With r2SCAN+U, we obtain for Ac$_{2}$FeIrO$_{8}$ (P-1) a size of the spin moment per iron atom with spin-orbit interaction included of 3.17 Bohr magnetons and a size of the spin moment per iridium atom with spin-orbit interaction included of 0.84 Bohr magnetons. With r²SCAN, we obtain for Ba$_{2}$EuNbO$_{6}$ (C2/c) a number of electrons in occupied 5p states per Ba atom of 5.9, a barium 5p band centre (filled states only, valence band top at zero) of -11.29 eV, a number of electrons in occupied 5d states per Eu atom of 1.4, a europium 5d band centre (filled states only, valence band top at zero) of -2.93 eV, a number of electrons in occupied 4f states per Eu atom of 6.2 and a europium 4f band centre (filled states only, valence band top at zero) of -0.89 eV. Calculations on MoFeRh$_{14}$ (P4/mmm) with r²SCAN yield a closest Fe–Rh contact distance of 2.67 Å, a closest Mo–Rh contact distance of 2.67 Å and a minimum Rh–Rh interatomic distance of 2.67 Å. Calculations on YbFeNiGe$_{2}$ (I-4m2) with r²SCAN yield a mean atomic volume of 16.3 Å³/atom. Calculations on CsRb$_{2}$K$_{3}$Cl$_{6}$ (C2/m) with r2SCAN+rVV10 yield a number of electrons in occupied 5p states per Cs atom of 6.0, a cesium 5p band centre (filled states only, valence band top at zero) of -5.77 eV, a number of electrons in occupied 4p states per Rb atom of 6.0, a rubidium 4p band centre (filled states only, valence band top at zero) of -8.29 eV, a number of electrons in occupied 3p states per K atom of 6.0 and a potassium 3p band centre (filled states only, valence band top at zero) of -10.84 eV. Calculations on RuZnSn$_{4}$ (I4/mcm) with r²SCAN yield an average interband contribution to Im(ε) in the 800–2500 nm range of 26. Calculations on Zr$_{2}$SeS$_{2}$ (C2/m) with r²SCAN yield a 44 component of the elastic stiffness tensor in Voigt notation of 46.8 GPa, a 55 component of the elastic stiffness tensor in Voigt notation of 64.4 GPa, a 66 component of the elastic stiffness tensor in Voigt notation of 44.2 GPa, a 15 component of the elastic stiffness tensor in Voigt notation of -27.1 GPa, a 25 component of the elastic stiffness tensor in Voigt notation of 23.1 GPa and a 35 component of the elastic stiffness tensor in Voigt notation of 3.3 GPa. With HSE, we obtain for DyMoO4Br (P-1) (remark: 4f levels left out) a theoretical direct gap E$_{g}$^dir of 3.23 eV. Calculations on SrCaW2O8 (I-4m2) with r2SCAN shifted to the HSE06 gap yield a long-wavelength index of refraction of 1.83, an ε$_{inf}$ of 3.35, an optical constant n at 589 nm of 1.86, a static electronic birefringence of 0.083, a double refraction for 589 nm light of 0.088 and an Abbe number (ν$_{d}$) of 41. With r²SCAN, we obtain for Ni$_{6}$AlSb (P4/mmm) a slope of ln(magnetic moment) vs. ln(volume) of 4.56 and a bulk modulus of elasticity of 195 GPa. With r²SCAN, we obtain for Ca$_{3}$LaPt$_{2}$ (Pmc2$_{1}$) a principal component of the electric field gradient at the lanthanum site of 4.76 ×10²¹ V/m², an EFG asymmetry (La) of 0.49, a modulus of the lanthanum nuclear quadrupole coupling e²Qq/h of 23.7 MHz and a frequency of the uppermost La NQR line of 4.95 MHz. Calculations on TaOs$_{3}$Be$_{8}$ (P3m1) with r²SCAN yield a number of electrons in occupied 5d states per Ta atom of 3.8, a DOS-weighted average of E − E$_{F}$ over occupied Ta 5d states of -3.45 eV, a number of electrons in occupied 5d states per Os atom of 6.8 and a DOS-weighted average of E − E$_{F}$ over occupied Os 5d states of -3.60 eV. With r2SCAN+rVV10, we obtain for K$_{3}$CdCl$_{5}$ (I4/mcm) an in-plane (ab) hole effective mass of 5.6 m0 and a hole effective mass along the c axis of 17 m0. Calculations on Fe$_{3}$Co$_{8}$Ga$_{5}$ (R-3m) with r²SCAN (remark: metallic, and in good metals electrons carry most of the heat) yield a K/μ of 2.00, a compressional wave velocity of 5.97 km/s, a shear wave velocity of 3.27 km/s, a mean acoustic wave velocity of 3.64 km/s, a T$_{D}$ of 480 K and a κ$_{min}$ of 1.4 W/m·K. Calculations on CoAsTe (Pmn2$_{1}$) with r²SCAN yield a mean atomic volume of 18.4 Å³/atom. With r²SCAN, we obtain for Au2TiAl (P4/mmm) a net magnetization of 0.28 μB per atom.